DFT results

Formula & System & Functional & Remark & Binding energy (positive if bound) relative to 2 free Cl atoms (charge +2 before and after) [eV] & Binding energy (positive if bound) relative to 2 free Cl atoms (Fermi level at the VBM of amorphous In2O3) [eV] \\
\hline
near-interfacial V_O defect containing 2 added Cl atoms, a-HfO2 on a-In2O3 & distance from interface 1 into the amorphous In2O3: 0.6 Å & r2SCAN & one site in one model; a lower structure may be missing; not checked against measurements & 2.12 & 2.12 \\